First-principles data

r²SCAN+rVV10 gives SrIBr (Pnma) a formation energy from the elements of -2.15 eV atom⁻¹.

DFT (r2SCAN) gives Nb<sub>3</sub>O<sub>24</sub>Sc<sub>11</sub> (P1) a formation energy from the elements of -3.61 eV atom⁻¹.

r²SCAN+rVV10 gives CdI2-type vanadium diiodide a formation energy from the elements of -0.85 eV atom⁻¹. Experimentally, it has a formation enthalpy of -63 kcal/mol (CdI2 type, 298 K).

HSEsol gives La<sub>16</sub>Mo<sub>7</sub>O<sub>48</sub>Te (Cm) a formation energy from the elements of -2.91 eV atom⁻¹.